First-principles data

At the r2SCAN+rVV10 level, the reaction Sr-O + HF → Sr-F + H-O of one molecule with one Sr-O bond in amorphous phase of SrTiO3 (at a representative 2.59 Å Sr–O bond, with the attacked Sr coordinated by 7 O, and the leaving O by 1 Ti and 3 Sr at 106°, 110° and 118° to that bond) (remark: this method missed its lab check on reaction energies; a learned potential made the glass; other bonds change too; the search is unsure in glasses with a metal; the molecule falls apart with no barrier; the attacked bond doesn't fully break) shows a net reaction energy E_rxn (reference: molecule in vacuum and empty glass matrix, negative values favorable) of -0.89 eV.
At the RPBE//rev-vdW-DF2 level, Si2H6_ads + Cl_ads → SiH3SiH2_ads + HCl_ads on mixed Co/Si-terminated CoSi(100) pre-covered with 8.5 Cl per nm² (periodic surface cell of 1.17 square nanometres) (remark: not checked against measurements; the surface itself rearranges; it may split as it lands; the layer rearranges into a higher form than its reference, and a lower one may exist) shows a ΔrE for separately adsorbed species of 1.07 eV.
At the rev-vdW-DF2 level, the reaction AlCpI* → Al(Cp)* + I* on Al/Cu-terminated η2-CuAl(001) (axes b < c < a) (remark: this method puts whole depositions too far uphill; an adsorbate has partly split) shows a ΔrE for separately adsorbed species of 0.03 eV.
At the HSE06-D3(BJ)//r2SCAN+rVV10 with a ωB97M-V cluster correction level, the reaction Zr-O-H* + SiH3(NiPr2) → Zr-O-SiH3* + HNiPr2 (next cycle's ligand exchange; following O-H* + ZrCl4 → O-ZrCl3* + HCl and then O-ZrCl3* + H2O → O-ZrCl2(OH)* + HCl and then O-ZrCl2(OH)* + H2O → O-ZrCl(OH)2* + HCl and then O-ZrCl(OH)2* + H2O → O-Zr(OH)3* + HCl; the grafted Zr is bonded to one O and one OH of the surface) on SiO2(101) (α-cristobalite, 4.9 single silanols/nm²) (computational cell spanning 1.63 nm^2) (remark: not checked against measurements; the by-product is still bonded) shows a ΔE (separated reactants → adsorbed products, before desorption) of -1.46 eV and an energy of desorption of the volatile reaction product of 0.64 eV.
According to RPBE//r2SCAN+rVV10, the reaction NH2* → NH* + H* (decomposition of an adsorbed fragment; the group's H moves to a surface Si atom that is bonded to its site) at the two atoms of one dimer (Si-NH2 and bare Si) on otherwise H-covered 3C-SiC(001)-2×1 (1.52 nm² cell) (remark: not checked against measurements; other bonds change too; the reference surface relaxed to a lower form) has a reaction energy ΔE of 1.86 eV.
According to r2SCAN+rVV10, the etch step CH2F2(g) → CH2F (on 1 N) + F (on 1 Si), with the surface's N-Si parted (CH2F2 breaking its C-F bond) on bare β-Si3N4(10-10) (1.32 nm² cell) (remark: not checked against measurements) has an E_rxn (product minus isolated reactants) of -4.93 eV.
At the r2SCAN on r2SCAN+rVV10 geometries level, the reaction In-O + H2S → In-SH + H-O of one molecule with one In-O bond in amorphous phase of InGaZnO4 (at one 2.23 Å bond picked for a low transition state, with the attacked In bonded to 6 O, and the leaving O to 1 Ga, 2 Zn and 1 In at angles of 95°, 123° and 126° to the bond) (remark: the same calculation in r2SCAN+rVV10 missed its lab check on reaction energies; a learned potential made the glass; other bonds change too; the search is unsure in glasses with a metal; the molecule falls apart with no barrier) shows a net reaction energy E_rxn (reference: molecule in vacuum and empty glass matrix, negative values favorable) of 0.35 eV.
According to optB88-vdW//rev-vdW-DF2, the elementary step SiH3SiH2SiH2* → SiH2SiH2* + SiH3* over Mo/Si-terminated MoSi2(110) (tetragonal phase) (remark: not checked against measurements; a bond is so stretched that an adsorbate may be little more than its pieces) has a ΔrE for separately adsorbed species of -0.03 eV.
According to RPBE//rev-vdW-DF2, the reaction HfH(cyclo[CCHCHCHCH])Cp(NH)* → HfHCp(NH)* + cyclo[CCHCHCHCH]* on Hf/N-terminated HfN(100) (remark: this method puts whole depositions too far uphill) has a ΔrE for separately adsorbed species of 0.79 eV.
At the rev-vdW-DF2 level, H elimination from adsorbed cyclo[C(CH2CH3)CH2CH2CH2CH2] to adsorbed cyclo[C(CH2CH3)CH2CH2CH2CH] plus adsorbed H on the Al-terminated Ni2Al3(10-11) surface (remark: not checked against measurements) shows a ΔrE for separately adsorbed species of -0.36 eV.
According to rev-vdW-DF2 on r2SCAN+rVV10 geometries, the reaction Ga-O + H2S → Ga-SH + H-O of one molecule with one Ga-O bond in amorphous Ga2O3 (mean over 3 typical bonds) (remark: the same calculation in r2SCAN+rVV10 missed its lab check on reaction energies; a learned potential made the glass; the search is unsure in glasses with a metal; many such bonds gave no path; at some sites the attacked bond doesn't fully break; at some sites it includes a lasting rearrangement of the glass) has a net reaction energy E_rxn (reference: molecule in vacuum and empty glass matrix, negative values favorable) of 1.41 eV.
According to r2SCAN+rVV10//rev-vdW-DF2, the transformation of surface-bound Mo(NH3)Cl5 into surface-bound Mo(HCl)(NH2)Cl4 on the Mo/N-terminated (001) facet of β-phase Mo2N (remark: this method puts whole depositions too far uphill; may include the slab's own magnetism) has a ΔrE for separately adsorbed species of 1.26 eV.
According to RPBE//r2SCAN+rVV10, the reaction AsH2* + H* → AsH* + H2(g) (elimination from an adsorbed fragment; the group's H leaves with the other site's H) at two bonded surface atoms (Ge-AsH2 and Ge-H) on otherwise H-passivated Si(110) surface (computational cell spanning 1.25 nm^2) (remark: not checked against measurements) has an E_rxn to the separated products, at the best site found of 1.03 eV.
At the optB88-vdW//rev-vdW-DF2 level, AlH3Cl* → AlH3* + Cl* over the clean Al-terminated D023-ZrAl3(110) surface (remark: this method puts whole depositions too far uphill) shows a ΔrE for separately adsorbed species of -0.35 eV.
At the r2SCAN+rVV10//rev-vdW-DF2 level, SiCl2CH3* → CH3* + SiCl2* on W(110) (remark: not checked against measurements) shows a ΔrE for separately adsorbed species of -0.20 eV.
According to RPBE//rev-vdW-DF2, the reaction C2H2* → 2 CH* on Ru/Si-terminated CsCl-type RuSi(110) precovered with 14.4 Si per nm² (0.97 nm² cell) (remark: not checked against measurements; the surface itself rearranges; an adsorbed state may be short-lived) has a ΔrE for separately adsorbed species of -1.03 eV.